orthorhombic gallium aluminum arsenide Ga$_2$AlAs$_3$ [Cmc2$_1$], -1.5% strain applied along the [100] axis by r2SCAN meta-GGA → volume per atom 23 Å^3/atom
tetragonal ordered Sr$_{0.5}$Ca$_{0.5}$CrO$_4$ [I$\bar{4}$m2] by CAM-B3LYP+SOC → lowest Γ-point phonon frequency excluding acoustic modes (imaginary reported as negative) 69.88 cm-1
Ga2TeS [P-6m2], P3m1 order with 0% unlike pairs by MACE-MPA-0+D3(BJ) (machine-learned potential) → energy relative to the P$\bar{3}$m1 ordering with 0% unlike pairs 3.081 meV/atom
tetragonal intermetallic MnFeZn$_2$ [I4/mmm], external pressure of 3 GPa by r2SCAN meta-GGA → lattice constant a 3.706 angstrom, theoretical density 7.852 g/cm³, average distance from each atom to its closest neighbor 2.620 angstrom, mean distance between the iron site and the 12 closest atoms 2.624 angstrom
hexagonal Ba$_2$PbBr$_3$I$_3$ [P$\bar{6}$2c] by r2SCAN meta-GGA → heat of formation -2.0 eV per atom
triclinic C$_{22}$H$_2$F$_{10}$O$_2$Se$_3$ [P$\bar{1}$] by HISS (remark: doubtful) → hole effective mass m$_h$* harmonically averaged over directions 5.311 m_0
rhombohedral gallium aluminum phosphide Ga$_2$Al$_5$P$_7$ [R3m], +1% strain applied along the [11$\bar{2}$0] axis by SevenNet-l3i5+D3(BJ) (machine-learned potential) → E$_{strain}$ 0.708 meV/atom, uniaxial stress σ (positive in tension) 1.122 GPa
trigonal rubidium lithium lead fluoride RbLiPbF$_6$ [P312] by evGW@r2SCAN → calculated band-gap energy 8.8 eV